HISS predicts that tau-MnAl [P4/mmm] (-1% uniaxial strain along [100]) (remark: doubtful) has a mean atomic volume of 16.3 Å3/atom.